DFT results

* Sc4RhCu2Ga [R-3m], (10-10) surface, 5.3 Å film: r2SCAN+D3(BJ) surface energy γ 1.88 J m⁻²
* Ti6W3Co2Ni [Cmmm]: r2SCAN (remark: doubtful: the cells may be in different spin or electronic states, so their differences needn't come from the stated change) bulk modulus K 190 GPa
* Ga2Al3N5 [C2/m, #12], neutral Al-site vacancy (V_Al) (site 2 of 2), 40-atom supercell, referenced to the pure elements: PBEsol+D3 (remark: doubtful: it includes the strain energy of another functional's geometry) energy of formation 7.67 eV
* Cu2VS4, free-standing 2D crystal: r2SCAN work function 6.04 eV
* PtPd2Al [I4/mcm], (101) surface, 6.7 Å film: HSE06 (remark: doubtful: it includes the strain energy of another functional's geometry) surface energy γ 1.55 J m⁻²
* Co3Cu2Al2 [R3m], (11-20) surface, 3.9 Å film: EAM (force field) surface energy γ 1.70 J m⁻²
* KTeOF3 [P2_1, #4], In atom occupying a Te lattice site (In_Te), In doping level: 25%: GW (G0W0 from r2SCAN) calculated HOMO-LUMO gap 5.272 eV
* In6Al7 [R-3m, #166], neutral Al-site vacancy (V_Al) (12-fold site), 26-site supercell: HSE06 density of electronic states g(E) within roughly 0.4 eV on either side of the Fermi level 0.362 states/eV per atom